{"compound": "Al2InScO6 (2-1-13)", "space_group": "R3, No. 146", "method": "r2SCAN meta-GGA", "surface energy per unit area [J/m^2]": 1.83}